First-principles data

ordered In₀.₅Ga₁.₅O₃ [R3], under uniaxial strain of +2.4% in the [0001] direction, other dimensions fixed
functional: PBE
lowest zone-centre optic mode frequency (negative when imaginary): 122.7 1/cm

ordered Rb₀.₅Li₀.₅CuTe [P3̄m1]
functional: PBE
lowest zone-centre optic mode frequency (negative when imaginary): 25.94 1/cm

β-silicon carbide, (001) in-plane biaxial strain of +3%
functional: PBEsol
lowest zone-centre optic mode frequency (negative when imaginary): 747.0 1/cm
direction-averaged optical dielectric constant: 7.216
long-wavelength refractive index n∞ averaged over polarisation directions: 2.686
birefringence Δn (ne − no): -0.039
experiment: unstrained SiC (3C, F-43m): electronic permittivity 6.52 (index squared extrapolated to zero photon energy, refractive index extrapolation); unstrained SiC (phase not stated): size of the birefringence 0.043 (single crystal, at 589 nm); unstrained SiC (β, F-43m): refractive index 2.647 (at 589 nm)

TiNbCrN₃ [P3m1]
functional: SevenNet-0 (machine-learned potential)
lowest zone-centre optic mode frequency (negative when imaginary): 89.00 1/cm

HfTi₅C₃N₃ [Pm]
functional: PET-OMat-S (machine-learned potential)
lowest zone-centre optic mode frequency (negative when imaginary): 149.4 1/cm

MnB2 [P6/mmm]
functional: BLYP
remark: not the ground state
lowest zone-centre optic mode frequency (negative when imaginary): 328.8 1/cm

OsGe [P2₁3], with the lattice vectors of OsSi
functional: LDA
lowest zone-centre optic mode frequency (negative when imaginary): 102.6 1/cm

ordered Hg₀.₅Zn₀.₅S [P3m1], -1.5% [112̄0] uniaxial strain
functional: PBEsol
lowest zone-centre optic mode frequency (negative when imaginary): 38.20 1/cm

Eu₂HgAl [Fm3̄m]
functional: PET-OMat-S (machine-learned potential)
lowest zone-centre optic mode frequency (negative when imaginary): 62.31 1/cm

K3Br2I [P-6m2], on the lattice of Tl3Br2I
functional: PBEsol
lowest zone-centre optic mode frequency (negative when imaginary): 45.93 1/cm
direction-averaged optical dielectric constant: 2.785
long-wavelength refractive index n∞ averaged over polarisation directions: 1.669
birefringence Δn (ne − no): 0.009

RuCoB [Fmmm]
functional: PET-OMat-S (machine-learned potential)
lowest zone-centre optic mode frequency (negative when imaginary): 74.92 1/cm

ordered ZnSe₀.₅Te₀.₅ [P3m1], (112̄0) in-plane biaxial strain of +0.75%
functional: PET-OMat-S (machine-learned potential)
lowest zone-centre optic mode frequency (negative when imaginary): 43.61 1/cm

InN [F-43m], -2.4% biaxial strain in the (001) plane, other dimensions held
functional: PBEsol
lowest zone-centre optic mode frequency (negative when imaginary): 487.7 1/cm

BaSrCdAs₂ [P3m1]
functional: PET-MAD-S 1.6 (machine-learned potential)
lowest zone-centre optic mode frequency (negative when imaginary): 53.80 1/cm

Al7P4As3 [R3m]
functional: PET-OMat-S (machine-learned potential)
lowest zone-centre optic mode frequency (negative when imaginary): 46.00 1/cm

ordered Sn₀.₂₅Si₀.₇₅C [R3m]
functional: SevenNet-0 (machine-learned potential)
lowest zone-centre optic mode frequency (negative when imaginary): 41.56 1/cm